{"compound": "ReTi", "space_group": "Pm3̄m, #221", "system": "manganese dissolved at low concentration", "method": "r²SCAN", "remark": "it replaces Re", "heat of solution at saturation [eV]": -0.20, "change of volume [Å³ per solute atom]": 1.0, "solute moment [μB]": 3.3}
{"compound": "cubic sodium tetraselenophosphate", "space_group": "I4̄3m, #217", "system": "(100) surface plane, top layer 2 Se, then Na₃P, from the bulk band edges", "method": "r²SCAN", "ionization potential [eV]": 5.62}
{"compound": "baddeleyite-type hafnium oxide", "system": "F interstitial adjacent to La replacing Hf (Fᵢ–La_Hf)", "method": "r²SCAN", "remark": "the host may rearrange around La_Hf–F_i(0); the host may rearrange around F_i(0); F_i can rearrange into a lower defect", "binding energy (positive if they attract) (La_Hf(0) + F_i(0) → La_Hf–F_i(0)) [eV]": 2.03}
{"compound": "Sn3(PO4)F3", "space_group": "R3", "system": "(11-20) surface, ending in Sn over F, from the bulk band edges", "method": "HSE06", "electron affinity [eV]": 2.00}
{"compound": "NiAl₀.₇₃₃Zn₀.₂₆₇", "space_group": "Pm3̄m, #221", "system": "disordered solid solution", "method": "r²SCAN", "mean nearest neighbour distances (Ni–Al) [Å]": 2.47, "mean nearest neighbour distances (Ni–Zn) [Å]": 2.49}
{"compound": "defect chalcopyrite zinc aluminum selenide", "system": "(100) surface plane, top layer a half-occupied layer of Se, then ZnAl₂, from the bulk band edges", "method": "HSE06", "ionization potential [eV]": 7.44}
{"compound": "wurtzite InSb", "space_group": "P63mc", "system": "In on Sb's site", "method": "r2SCAN+rVV10 with HSE06 band edges", "transition level above valence band (0/-1) [eV]": 0.09, "transition level below conduction band (0/-1) [eV]": 0.28, "transition level above valence band (-1/-2) [eV]": 0.35, "transition level below conduction band (-1/-2) [eV]": 0.02}
{"compound": "BiF₃ (bismuth trifluoride)", "space_group": "Imm2, #44", "method": "r2SCAN+rVV10", "energy above hull [meV/atom]": 55, "cohesive energy [eV/atom]": 3.92, "density [g/cm³]": 7.89, "formation energy with spin-orbit coupling [eV/atom]": -2.472, "experiment": "BiF3 (cubic, Fm-3m): density 8.3 g/cm³ (298 K), formation enthalpy -904 kJ/mol, or -2.34 eV/atom; BiF3 (phase not stated): cohesive energy 3.47 eV per atom (heats of formation)"}
{"compound": "NiS₈V₄", "space_group": "C2/m, #12", "system": "(201̄) surface plane, top layer S, then 2 S, S and 3 V, from the bulk band edges", "method": "r²SCAN", "electron affinity [eV]": 5.86}
{"compound": "BeCdS₂", "space_group": "I4̄2d, #122", "system": "(102) surface plane, top layer S, then Cd₂Be₂S₂, from the bulk band edges", "method": "HSE06", "ionization potential [eV]": 6.83}
{"compound": "Zn₃O(SO₄)₂ (zinc oxysulfate)", "space_group": "P2₁/m, #11", "system": "N replacing O (N_O), 2e site (0.13, 0.25, 0.01)", "method": "r2SCAN with HSE06 band edges", "transition level above valence band (0/-1) [eV]": 1.95, "transition level below conduction band (0/-1) [eV]": 3.67}
{"compound": "K₂Na₃P₃Si", "space_group": "Pnma, #62", "method": "r2SCAN+rVV10", "energy above hull [meV/atom]": 0.0, "cohesive energy [eV/atom]": 2.86, "density [g/cm³]": 1.98}
{"compound": "BiGeTe₃", "space_group": "P3̄1m, #162", "system": "(101̄2) surface plane, top layer Te, then BiGe, Te, Te and Te, from the bulk band edges", "method": "r2SCAN+rVV10", "ionization potential [eV]": 4.94}
{"compound": "LuMoNa₂O₈P", "space_group": "Ibca, #73", "system": "Zr replacing Lu (Zr_Lu), defect formation energy minimized over growth conditions", "method": "r2SCAN with HSE06 band edges", "remark": "further charges may be stable", "formation energy with Fermi level at valence band top (charge +1) [eV]": -3.56, "formation energy with Fermi level at valence band top (charge 0) [eV]": 0.28}
{"compound": "Ta₀.₅Cr₀.₅", "space_group": "Im3̄m, #229", "system": "disordered solid solution", "method": "r²SCAN", "mean sizes of spin moments in atomic spheres (Ta) [μB]": 0.18, "mean sizes of spin moments in atomic spheres (Cr) [μB]": 2.11}
{"compound": "DyCoGa5", "space_group": "P4/mmm", "system": "(001) surface, ending in DyGa over 2 Ga", "method": "r²SCAN", "work function [eV]": 3.44}
{"compound": "Na₂PtSe₂", "space_group": "Cmc2₁, #36", "system": "Na antisite on the Pt site (Na_Pt), defect formation energy minimized over growth conditions", "method": "r2SCAN with HSE06 band edges", "remark": "further charges may be stable", "formation energy with Fermi level in mid gap [eV]": 0.67}
{"compound": "delafossite YCuO2", "space_group": "R-3m", "system": "(01-15) surface, ending in half a plane of Cu over YO2", "method": "r²SCAN", "outer atoms move out from slab middle (Cu) [Å]": -1.02}
{"compound": "SiC", "space_group": "F-43m", "system": "Sb migration by the vacancy mechanism, 3C, on Si's site, paired with a vacancy of Si, charge +1, unpaired electrons: 2", "method": "HSE06", "migration barrier (in all three dimensions) [eV]": 6.44, "top of the highest hop in which the guest moves [eV]": 5.53}
{"compound": "Mg₃SSe₂", "space_group": "Cc, #9", "system": "Se vacancy (V_Se), 4a site at (0.38, 0.08, 0.13)", "method": "r2SCAN+rVV10 with HSE06 band edges", "zero phonon line (hole capture at charge +1) [eV]": 1.98, "relaxation energy (hole capture at charge +1) [eV]": 1.24, "mean phonon energy (hole capture at charge +1) [meV]": 23, "lower bound on the Huang Rhys factor (hole capture at charge +1)": 53.0, "classical barrier to nonradiative capture (hole capture at charge +1) [eV]": 0.11, "emission peak if radiative (hole capture at charge +1) [eV]": 0.73}
{"compound": "cinnabar (mercury sulfide)", "space_group": "P3₂21, #154", "system": "Li replacing Hg (Li_Hg)", "method": "HSE06", "transition level above valence band (0/-1) [eV]": 1.07, "transition level below conduction band (0/-1) [eV]": 1.23}
{"compound": "orthorhombic strontium zirconate", "space_group": "Pnma, #62", "system": "(010) surface plane, top layer O, then Zr, from the bulk band edges", "method": "r²SCAN", "ionization potential [eV]": 5.97}
{"compound": "Na₄PbO₄ (sodium orthoplumbate)", "space_group": "P1̄, #2", "system": "Pb antisite on the Na site (Pb_Na), 2i site at (0.24, 0.98, 0.57), under the growth conditions most favorable for the defect", "method": "r2SCAN with HSE06 band edges", "remark": "further charges may be stable", "formation energy with Fermi level at valence band top (charge +3) [eV]": -2.58, "formation energy with Fermi level at valence band top (charge +2) [eV]": -1.83, "formation energy with Fermi level at valence band top (charge +1) [eV]": -0.90, "formation energy with Fermi level at valence band top (charge 0) [eV]": 1.81}
{"compound": "Pd₂Si₂Y", "space_group": "I4/mmm, #139", "system": "neutral Pd vacancy (V_Pd), under palladium-rich conditions", "method": "r²SCAN", "unrelaxed formation energy [eV]": 2.07, "change of net moment [μB]": 0.0}